Simulation summary

* MoC (P-6m2, no. 187), interstitial chromium: r2SCAN (remark: not checked against measurements) E_sol(Cr) vs. bulk Cr 6.76 eV
* added Ir atom in a-La2Hf2O7, +2 charge state, Fermi level at the middle of the gap, averaged over supercells using the most stable site in each: HSE06 on r²SCAN geometries (remark: not checked against measurements; a learned potential made the glass; the glass settled further in some cells) dissolution energy with respect to a free Ir atom -3.81 eV
* added Mo atom in a-GeS2, net charge 0, mean of per-cell minimum-energy sites: HSE06 on r²SCAN geometries (remark: not checked against measurements; a learned potential made the glass; the guest binds to a flaw of the glass in some cells) dissolution energy with respect to a free Mo atom -5.58 eV
* added Fe atom in a-Al2O3, net charge 0, mean of per-cell minimum-energy sites: PBEsol on r²SCAN geometries (remark: not checked against measurements; a learned potential made the glass) E_sol vs. bulk Fe 3.56 eV, dissolution energy with respect to a free Fe atom -2.09 eV
* added Mg atom in a-Ru50Ti50, optimized from starting points in the largest free-volume pockets, avg. over sites: PBEsol on r²SCAN geometries (remark: not checked against measurements; a learned potential made the glass) E_sol vs. bulk Mg 0.70 eV, transition-state solution energy for the easiest hop, relative to bulk magnesium 1.44 eV
* extra Mn atom in organosilicate glass (SiCOH) with CH2 as a quarter of its bridges, +1 charge state, Fermi level at the middle of the gap, averaged over supercells using the most stable site in each: r2SCAN (remark: not checked against measurements; the glass is a bond-switching model) E_sol vs. bulk Mn 2.52 eV, dissolution energy with respect to a free Mn atom -0.71 eV
* PtAl2 (Fm-3m, no. 225), germanium incorporated on the aluminum sublattice: optB86b-vdW on r²SCAN geometries (remark: not checked against measurements) solution energy of Ge relative to bulk Ge and bulk Al 0.73 eV
* Ti3SiC2 (P6_3/mmc, no. 194), gallium incorporated on the silicon sublattice: r2SCAN (remark: not checked against measurements) solution energy of Ga relative to bulk Ga and bulk Si -0.03 eV
* excess La atom dissolved in porous OSG (SiCOH) at two methyl groups per three Si, net charge 0, mean of per-cell minimum-energy sites: DD-PBE0 on r²SCAN geometries (remark: not checked against measurements; the glass is a bond-switching model) dissolution energy with respect to a free La atom -2.48 eV
* Ni3Si (Pm-3m, no. 221), iron incorporated on the nickel sublattice: RPBE on r²SCAN geometries (remark: not checked against measurements) solution energy of Fe relative to bulk Fe and bulk Ni 0.52 eV
* W (Pm-3n, no. 223), substitutional germanium, lowest-energy inequivalent site: PBEsol on r²SCAN geometries (remark: not checked against measurements) E_sol(Ge) vs. bulk Ge 0.66 eV
* V2AlC (P6_3/mmc, no. 194), tantalum incorporated on the vanadium sublattice: r2SCAN (remark: not checked against measurements) solution energy of Ta relative to bulk Ta and bulk V 0.26 eV
* Ti2CN (I41/amd), Sn on N's site, an ordered alloy: PBEsol on r²SCAN geometries (remark: not checked against measurements) solution energy of Sn relative to bulk Sn and N2 9.97 eV
* RhAl (Pm-3m, no. 221), zinc incorporated on the aluminum sublattice, chemical potentials bounded by the elemental phases or spontaneous vacancy formation, competing compounds not considered: r2SCAN (remark: not checked against measurements) defect formation energy of dissolved Zn, Rh-rich chemical potentials, bulk Zn reference -1.28 eV, defect formation energy of dissolved Zn, Al-rich chemical potentials, bulk Zn reference 0.50 eV
* Nb2N (P-31m, no. 162), magnesium incorporated on the niobium sublattice: r2SCAN (remark: not checked against measurements) solution energy of Mg relative to bulk Mg and bulk Nb 1.14 eV
* TiSi2 (Fddd, no. 70), antimony incorporated on the titanium sublattice, chemical potentials bounded by the elemental phases or spontaneous vacancy formation, competing compounds not considered: RPBE on r²SCAN geometries (remark: not checked against measurements) defect formation energy of dissolved Sb, Ti-rich chemical potentials, bulk Sb reference 5.15 eV, defect formation energy of dissolved Sb, Si-rich chemical potentials, bulk Sb reference 3.60 eV